Crystal  System  Theory  Remark  Change in energy once the other metal atoms can change sites [eV]
α-AlF3(01-12) at its fivefold site  vacancy left by removing a top Al atom (originally bonded to 5 F) and 3 F, 1.92 nm² cell  ωB97M-V//r2SCAN+rVV10  not checked against measurements  -0.37